Simulation summary

Compound, Symmetry, System, Method, Remark, Result, experimental value
ordered Sn0.5Si0.5S2, P-4m2, "neutral V_Si, 24-atom host supercell", hybrid DFT (HSE06), "doubtful: the moment doesn't fit the electron count, so bands are partly filled on this k-mesh", computed widest gap near the Fermi level 0.576 eV; computed gap between filled and empty levels 0.000 eV; net spin moment of the cell 3.5 μB; largest spin moment on one atom 0.443 μB, -
YScB2O6, R-3, "neutral V_Y, 40-atom host supercell", hybrid DFT (HSE06), -, computed widest gap near the Fermi level 5.130 eV; computed gap between filled and empty levels 0.000 eV; net spin moment of the cell 3 μB; largest spin moment on one atom 0.342 μB, -
ordered W0.5Mo0.5O3, Pm, -, rev-vdW-DF2, -, lattice constant a 3.842 Å; lattice constant b 3.740 Å; lattice constant c 7.292 Å; density 6.128 g/cm³; mean distance to the nearest neighbour 1.788 Å; β of the conventional cell 103.6 °, -
RuNi2Cu2, C2/m, "(001) surface, 4.1 Å thin film", DFT-PBEsol, -, surface energy 2.15 J/m², -
ordered GeAs0.5P0.5, -, 2D slab, DFT-PBE, -, computed band gap 1.50 eV, -
ordered Sn0.2Si0.8C, R3m, -, DFT-PBEsol, -, computed widest gap near the Fermi level 0.945 eV; computed gap between filled and empty levels 0.945 eV, -
TaNbN, P4/nmm, -, DFT-PBEsol, -, volume 12.8 Å³ per atom, -
WMoTe4, Cm, "sheet, 2 layers", HSE06@PBE, doubtful, ionization energy 4.82 eV, -
CrB-type CaSi, Cmcm, "(001) surface, 9.7 Å film", DFT (LDA), -, work function 3.64 eV, -
wurtzite Si0.5Ge0.5, -, "(10-10) surface, 16.9 Å slab, dangling bonds saturated with H", optB88-vdW, -, ionization energy 4.59 eV, -
ordered Mg0.5Zn0.5Se, P63mc, -, DFT-PBE, -, elastic Debye temperature 250.8 K, -
Sn3Si4, Cm, "neutral O_i, 42-atom supercell, Si-rich conditions", DFT-PBEsol, -, formation energy -3.61 eV, -
MoTaS3Se, P3m1, "I_Se, 1 of 4 replaced", optB88-vdW, -, density of states within about 0.4 eV of the Fermi level 0.368 states/eV per atom, -
TiS3, -, 2D slab, DFT-PBEsol, -, mean in-plane Young's modulus of the sheet 91.90 N/m, -
BaH2, Pnma, "(100) surface, 6.6 Å film", DFT-PBEsol, -, surface energy 0.44 J/m², -
ordered Al2Mg0.5Zn0.5O4, F-43m, -, PBE+D3, -, volume 9.7 Å³ per atom, -
CsLiCrO4, F-43m, "(110) surface, 5.8 Å thin film", DFT-PBE, doubtful, electron affinity 2.55 eV, -
Zr2TiPdSi4, Pm, -, DFT-PBEsol, -, density of states within about 0.4 eV of the Fermi level 0.434 states/eV per atom, -
Nb2CN, C2/m, -, PET-OMat-S (machine-learned potential), -, volume 11.3 Å³ per atom, -
Pb2ZrTiO6, P4mm, -, hybrid DFT (HSE06), -, computed widest gap near the Fermi level 3.498 eV; computed gap between filled and empty levels 3.498 eV, -
tetragonal WSi2, I4/mmm, "(100) surface, 4.8 Å thin film", DFT-PBE, -, work function 4.98 eV, WSi2 (I4/mmm): work function = 4.7 eV (approximate mid-value of reported values)
SnCuO2, P4mm, "2D slab, 1L", DFT (r2SCAN), doubtful, density of states within about 0.2 eV of the Fermi level 0.226 states/eV per atom, -
TiCrBr3Cl3, -, sheet, DFT-PBEsol, -, magnetic moment 0.50 μB per atom, -
LiCaSn, P-6m2, "Zn_Li (3-fold site), 1 of 12 replaced", DFT-PBEsol, -, substitution energy -0.01 eV, -